## Pb4CGe3 (space group P-4m2, #115), (001) plane strained biaxially by +3%
PBEsol results
DOS within ~0.2 eV of EF: 0.267 states/eV per atom
E(ε) − E(0): 8.865 meV atom⁻¹
average of the two in-plane principal stresses (tension taken as positive): 1.642 GPa

## Nb3Pd2 (space group I4/mmm, #139), (001) plane strained biaxially by -1.5%
PBEsol results
DOS within ~0.2 eV of EF: 0.709 states/eV per atom
E(ε) − E(0): 8.937 meV atom⁻¹
average of the two in-plane principal stresses (tension taken as positive): -6.097 GPa

## Ir2CuZn (space group P4mm, #99), -0.75% uniaxial strain parallel to [100]
PBEsol results
DOS within ~0.2 eV of EF: 0.692 states/eV per atom
Fermi velocity averaged over the Fermi surface: 3.668 10⁵ m/s
E(ε) − E(0): 0.566 meV atom⁻¹
uniaxial tensile stress (negative in compression): -2.150 GPa

## TiPtNiZn (space group I-4m2, #119), -2.25% uniaxial strain parallel to [100]
WC results
remark: doubtful: the average over energy may be far from the value at the Fermi level itself, and can even change the other way
DOS within ~0.2 eV of EF: 0.634 states/eV per atom

## MgCdPt2In2 (space group P-4m2, #115), (001) plane strained biaxially by +2%, remaining dimensions unchanged
rMS-RPBEl results
DOS within ~0.2 eV of EF: 0.422 states/eV per atom

## PdCl4 (palladium tetrachloride) (space group I41md, #109)
r2SCAN+SOC results
DOS within ~0.2 eV of EF: 0.670 states/eV per atom

## PbGe4C (space group P3m1)
PBEsol results
DOS within ~0.2 eV of EF: 0.324 states/eV per atom

## Nb6RhAu (space group Pm-3, #200)
HSE06 results
DOS within ~0.2 eV of EF: 0.765 states/eV per atom
Voigt–Reuss–Hill shear modulus: 89.47 GPa
E_Hill: 235.4 GPa
single-crystal elastic constant C11: 393.1 GPa
single-crystal elastic constant C12: 122.4 GPa
single-crystal elastic constant C44: 67.40 GPa

## ScVN2 (space group R-3m, #166)
PBEsol results
DOS within ~0.2 eV of EF: 0.450 states/eV per atom
Fermi velocity averaged over the Fermi surface: 3.509 10⁵ m/s
Voigt–Reuss–Hill shear modulus: 191.9 GPa
E_Hill: 467.0 GPa
single-crystal elastic constant C11: 516.5 GPa
single-crystal elastic constant C12: 139.4 GPa

## Al2In2PAs3 (space group C2/m), +2.4% biaxial strain in the (001) plane
r2SCAN results
DOS within ~0.2 eV of EF: 0.387 states/eV per atom
E(ε) − E(0): 10.09 meV atom⁻¹
average of the two in-plane principal stresses (tension taken as positive): 3.307 GPa

## IrRuGe (space group P-62m, #189)
PBEsol results
DOS within ~0.2 eV of EF: 1.132 states/eV per atom

## V2WMo2 (space group R-3m)
SCAN results
DOS within ~0.2 eV of EF: 0.559 states/eV per atom

## CaCu5 (space group F-43m, #216)
WC results
DOS within ~0.2 eV of EF: 0.509 states/eV per atom

## TiZn2Ga (space group P4/mmm), on the lattice of VZn2Ga
r2SCAN results
DOS within ~0.2 eV of EF: 0.326 states/eV per atom
Fermi velocity averaged over the Fermi surface: 5.761 10⁵ m/s
isotropically averaged Drude plasma energy: 4.918 eV
Drude plasma frequency for light polarized in the basal plane: 5.120 eV
Drude plasma frequency for light polarized along c: 4.485 eV
product of resistivity and electron mean free path, averaged over directions: 14.00 10⁻¹⁶ Ω m²

## TiCu2Ga (space group F-43m)
HSE06 results
DOS within ~0.2 eV of EF: 0.415 states/eV per atom
Fermi velocity averaged over the Fermi surface: 4.880 10⁵ m/s

## PdGaO2 (space group R-3m, #166)
LDA results
DOS within ~0.2 eV of EF: 0.118 states/eV per atom

## Sn2ZrS4Te2 (space group P3m1, #156)
rVV10 results
DOS within ~0.2 eV of EF: 0.257 states/eV per atom
Voigt–Reuss–Hill shear modulus: 13.12 GPa
E_Hill: 34.79 GPa
single-crystal elastic constant C11: 82.42 GPa
single-crystal elastic constant C12: 31.56 GPa
single-crystal elastic constant C13: 17.61 GPa

## PbGe7 (space group I-42m)
BEEF-vdW results
DOS within ~0.2 eV of EF: 0.077 states/eV per atom

## CoSi (cobalt monosilicide) (space group Pnma, #62), +1% strain along [010], no Poisson relaxation
optB86b-vdW results
DOS within ~0.2 eV of EF: 0.601 states/eV per atom

## Ta2Nb3 (space group Fmmm, #69)
TM results
DOS within ~0.2 eV of EF: 1.443 states/eV per atom

## Ta3Nb5 (space group P4/mmm, #123)
r2SCAN results
DOS within ~0.2 eV of EF: 1.441 states/eV per atom

## MnPd2Pt (space group P4/mmm, #123)
LDA results
DOS within ~0.2 eV of EF: 1.073 states/eV per atom
Fermi velocity averaged over the Fermi surface: 3.069 10⁵ m/s
spin polarization ratio near the Fermi energy: 30.57 %
highest spin magnetic moment among all atomic sites: 3.434 μB

## Zr3ScAu4 (space group I4mm)
rVV10 results
DOS within ~0.2 eV of EF: 0.622 states/eV per atom

## Nb3MoCN2 (space group Imm2, #44)
PBEsol results
DOS within ~0.2 eV of EF: 0.383 states/eV per atom
Voigt–Reuss–Hill shear modulus: 170.1 GPa
E_Hill: 429.7 GPa
Poisson's ratio (Hill): 0.263
longitudinal sound velocity vl (polycrystalline): 7.899 km/s
polycrystalline transverse sound velocity: 4.479 km/s

## TaRhNi4 (space group F-43m), +0.75% biaxial strain in the (001) plane
HSE06 results
DOS within ~0.2 eV of EF: 0.628 states/eV per atom
E(ε) − E(0): 1.694 meV atom⁻¹
average of the two in-plane principal stresses (tension taken as positive): 3.041 GPa

## TiMoPd (space group P4/nmm, #129)
SCAN results
DOS within ~0.2 eV of EF: 0.639 states/eV per atom

## CeTeH (space group P63/mmc, #194)
WC results
DOS within ~0.2 eV of EF: 2.228 states/eV per atom
spin polarization ratio near the Fermi energy: 95.66 %
highest spin magnetic moment among all atomic sites: 0.910 μB

## In2Au3P5 (space group R3m)
rev-vdW-DF2 results
DOS within ~0.2 eV of EF: 0.530 states/eV per atom

## SrY3Zn2 (space group P4/mmm, #123), keeping the SrCa3Zn2 lattice
r2SCAN results
DOS within ~0.2 eV of EF: 1.302 states/eV per atom
isotropically averaged Drude plasma energy: 3.074 eV
Drude plasma frequency for light polarized in the basal plane: 3.249 eV
product of resistivity and electron mean free path, averaged over directions: 15.42 10⁻¹⁶ Ω m²
resistivity–mean free path product in the basal plane: 13.90 10⁻¹⁶ Ω m²
ρλ figure of merit for c-axis transport: 19.70 10⁻¹⁶ Ω m²

## GeSbTe3 (space group R3m, #160), -2.4% uniaxial strain parallel to [1-100]
r2SCAN+rVV10 results
DOS within ~0.2 eV of EF: 0.439 states/eV per atom
E(ε) − E(0): 3.365 meV atom⁻¹
uniaxial tensile stress (negative in compression): -1.278 GPa

## Mo2TiSi3 (space group Amm2, #38)
PBEsol results
DOS within ~0.2 eV of EF: 0.162 states/eV per atom
Voigt–Reuss–Hill shear modulus: 111.6 GPa
E_Hill: 282.2 GPa
Poisson's ratio (Hill): 0.264
longitudinal sound velocity vl (polycrystalline): 7.378 km/s
polycrystalline transverse sound velocity: 4.177 km/s

## ScHf2B6 (space group P6/mmm, #191)
PBEsol results
DOS within ~0.2 eV of EF: 0.162 states/eV per atom
Voigt–Reuss–Hill shear modulus: 244.1 GPa
E_Hill: 547.9 GPa
single-crystal elastic constant C11: 596.0 GPa
single-crystal elastic constant C12: 56.87 GPa
single-crystal elastic constant C13: 108.3 GPa